DFT results

bare (100) face of TiN, reaction [C2H3O2]* + Zr(NMe2)4 → NMe2* + [C2H3O2]Zr(NMe2)3* (Zr(NMe2)4 = tetrakis(dimethylamido)zirconium) at a full inhibitor layer of acetic acid (bound by AcOH → C2H3O2* + ½ H2; 5.6 per nm²), 1.78 nm² cell | r2SCAN+rVV10 (remark: an unconfirmed saddle) | Zr–O distance between the reacting atoms in the transition state: 2.16 Å | N–Ti distance between the reacting atoms in the transition state: 2.47 Å | Zr–N distance between the reacting atoms in the transition state: 2.44 Å | O–Ti distance between the reacting atoms in the transition state: 4.19 Å